First-principles data

Calculations on CdInGaSe4 in P222 with DFT (LDA) (remark: doubtful: it includes the strain energy of another functional's geometry) yield an E_mix (ref. CdIn2Se4 and CdGa2Se4, both P-42m) of -0.386 meV/atom.